First-principles data

crystal, case, theory, remark, lower bound on log10(r_uptake on Cu(111) / r_uptake on AlN) at 150 °C, lower bound on log10(r_uptake on Cu(111) / r_uptake on AlN) at 250 °C, lower bound on log10(r_uptake on Cu(111) / r_uptake on AlN) at 350 °C, upper limit of log10(R_Cu(111)/R_AlN) for uptake at 150 °C, upper limit of log10(R_Cu(111)/R_AlN) for uptake at 250 °C, upper limit of log10(R_Cu(111)/R_AlN) for uptake at 350 °C
adsorbate-free Cu(111) paired with AlN(0001) bearing one NH₂ or NH₃ on each surface Al atom in a 3:1 ratio, "initial uptake of HfCl4 after the inhibitor butylphosphonic acid (100 Pa; a full layer wherever it stays), precursor partial pressure 10 Pa", transition-state theory on optB88-vdW//r²SCAN+rVV10 (no better than guessing on published processes), "r2SCAN+rVV10 missed its lab check on sticking probabilities; first steps on ideal surfaces, not a film's selectivity; the limits are for a further step that takes 1 s or no time; this approach missed its lab check on selectivity; uptake on Cu(111) is rough", -17.3, -16.9, -16.2, -11.5, -9.7, -8.0